When Li5Br4F in R-3m, No. 166 is calculated with PBEsol, the mh* (harmonic average over directions) is 1.056 m₀.

We ran PBEsol on In2Ga3N5 in I-4m2 and found that its mh* (harmonic average over directions) is 0.171 m₀, its arithmetic mean of the Voigt and Reuss shear moduli is 78.31 GPa, its Young's modulus (Voigt–Reuss–Hill average) is 202.7 GPa, its C11 is 294.6 GPa and its C12 is 60.91 GPa.

We ran PBEsol on Pb6SeTe5 in C2/m, No. 12 (remark: doubtful) and found that its mh* (harmonic average over directions) is 0.103 m₀.

When Ba2SrS3 in Immm, No. 71 is calculated with PBEsol, the mh* (harmonic average over directions) is 0.537 m₀, the arithmetic mean of the Voigt and Reuss shear moduli is 28.06 GPa, the Young's modulus (Voigt–Reuss–Hill average) is 70.52 GPa, the Hill-averaged Poisson ratio is 0.256 and the longitudinal wave velocity of the polycrystalline aggregate is 4.511 km/s.

We ran r2SCAN on Mg2Cd2Zn2Se5S in C2 and found that its mh* (harmonic average over directions) is 0.417 m₀, its highest Γ-point phonon frequency of the simulation cell is 330.8 cm⁻¹ and its excess enthalpy over a mechanical mixture of Imm2 MgCdZnS3 and Imm2 MgCdZnSe3 is 0.045 meV/atom.

We ran PBEsol on ZrGe2O6 in P-31m, No. 162 (remark: doubtful) and found that its mh* (harmonic average over directions) is 1.883 m₀.

We ran LDA on Na2PbGeCl6 in R3, No. 146 and found that its mh* (harmonic average over directions) is 1.026 m₀.

We ran LDA on Sr4S3Se in Pm-3m and found that its mh* (harmonic average over directions) is 0.450 m₀, its arithmetic mean of the Voigt and Reuss shear moduli is 35.28 GPa, its Young's modulus (Voigt–Reuss–Hill average) is 87.52 GPa, its C11 is 132.3 GPa and its C12 is 18.15 GPa.

We ran r2SCAN+D3(BJ) on LaNaOSe in P4/nmm, No. 129 (remark: doubtful) and found that its mh* (harmonic average over directions) is 0.706 m₀.

We ran TASK on Li2PbGeS3Se in Cm, No. 8 (remark: doubtful) and found that its mh* (harmonic average over directions) is 0.571 m₀.

When LiAgPbF6 in P312, No. 149 is calculated with HSE06 (remark: doubtful), the mh* (harmonic average over directions) is 5.323 m₀.

When Ag2ZnIn2Se4S in Cm, No. 8 is calculated with LMBJ, the mh* (harmonic average over directions) is 0.741 m₀.